Calculated properties

Formula, Space group, System, Theory, RPBE energy barrier for dissociative chemisorption of NH3(g) [eV], RPBE activation energy for NH3* dissociation [eV], RPBE transition-state energy for NH3 dissociation [eV], ΔE_ads of undissociated NH3 at the RPBE level [eV], DFT-RPBE energy of side-by-side NH3 dissociation products [eV]
AlBaSi, P-6m2, (10-11) face, RPBE, 0.48, 0.95, 0.48, -0.48, -0.49
BaCuGe, Pnma, (001) surface, RPBE, 0.41, 0.89, 0.41, -0.48, -0.61
Zn2Ba, Imma, (0 1 1) face, RPBE, 0.76, 1.15, 0.76, -0.38, -0.24
Cu2ThSi2, I4/mmm, (1 0 3) face, RPBE, 0.30, 1.02, 0.30, -0.72, -0.41
TiZrAs, I4/mmm, (0 0 1) face, RPBE, 0.46, 1.03, 0.46, -0.58, -1.39
AgMgBaNa, P4/nmm, (0 0 1) face, RPBE, 0.68, 1.08, 0.68, -0.40, -0.67
ScTaNi2P2, Pmn21, (120) surface, RPBE, 0.17, 1.11, 0.17, -0.94, -1.35